Crystal; Space group; Functional; Result
TlAuCl₂; Pnma; r2SCAN+rVV10; enthalpy of formation -0.8 eV/atom
Lu₃Hf₄Nb₃O₂₀; C2/c; r2SCANh; computed band gap 5.1 eV